Formula  System  Theory  Remark  Result
Fe$_{76}$Si$_{13}$B$_{9}$Zr$_{2}$ glass  -  r²SCAN  a learned potential made the glass  ρ 7.05 g/cc
Hf$_{16.67}$Si$_{16.67}$O$_{66.67}$ glass  fluorine at an interstitial site (F$_{\mathrm{i}}$), site average  HSE06  this method missed its lab check; a learned potential made the glass; only 3 of 6 sites gave a value  vertical trap level above the valence band edge for q = 0 → -1 2.81 eV; 0 → -1 charge transition level below the conduction band bottom, atoms fixed in the relaxed structure of charge state 0 3.17 eV
Sb$_{44}$Te$_{56}$ glass  -  r²SCAN+rVV10  a learned potential made the glass  ρ 5.899 g/cc; Young's modulus E 21.234 GPa; average number of nearest neighbors per atom 2.640; bond length (mean) 2.898 Å; formation energy 0.015 eV atom⁻¹
amorphous As44Te56  -  r²SCAN with HSE06's shift  a learned potential made the glass; this method failed a lab check: Tauc gap, between like materials  calculated Tauc band gap 0.726 eV
Mo$_{80}$Si$_{20}$ glass  -  r²SCAN  a learned potential made the glass; this method failed its lab check  thermal conductivity k at 300 K 6.09 W m-1 K-1; electronic thermal conductivity κ$_{e}$ at T = 300 K 5.37 W m-1 K-1; κ$_{ph}$ at 300 K 0.72 W m-1 K-1
Si$_{27}$Se$_{73}$ glass  -  r²SCAN+rVV10  a learned potential made the glass  ρ 3.401 g/cc; Young's modulus E 10.558 GPa; average number of nearest neighbors per atom 2.543; bond length (mean) 2.300 Å; formation energy -0.320 eV atom⁻¹
La$_{20}$Sc$_{20}$O$_{60}$ glass  -  r²SCAN+rVV10  a learned potential made the glass; this method failed its lab check; its conductivities tend to be low  Allen-Feldman thermal conductivity at 600 K 0.955 W m-1 K-1
91.3SiO$_{2}$-8.7Na$_{2}$O glass (mol%)  -  r²SCAN+rVV10  a learned potential made the glass; this method failed its lab check; its conductivities tend to be low  Allen-Feldman thermal conductivity at 600 K 1.09 W m-1 K-1
Si$_{0.92}$Ca$_{0.08}$O$_{0.334}$N$_{1.057}$ glass  -  r²SCAN+rVV10  a learned potential made the glass  mean Born charge of Ca 2.46 e; mean Born charge of N -2.36 e; mean Born charge of O -2.01 e; mean Born charge of Si 3.23 e
Si$_{0.95}$Al$_{0.05}$O$_{1.136}$N$_{0.559}$ glass  -  r²SCAN+rVV10  a learned potential made the glass  mean Born charge of Al 2.75 e; mean Born charge of N -2.09 e; mean Born charge of O -1.77 e; mean Born charge of Si 3.21 e
As$_{44}$Ge$_{16}$P$_{7}$Se$_{33}$ glass  -  r²SCAN+rVV10  a learned potential made the glass  isochoric specific heat capacity from harmonic phonons at 500 K 0.334 J/g·K; isochoric specific heat capacity from harmonic phonons at 600 K 0.337 J/g·K
Si$_{0.7}$Mg$_{0.3}$O$_{0.523}$N$_{0.785}$ glass  -  r²SCAN+rVV10  a learned potential made the glass  isochoric specific heat capacity from harmonic phonons at 500 K 0.992 J/g·K; isochoric specific heat capacity from harmonic phonons at 600 K 1.06 J/g·K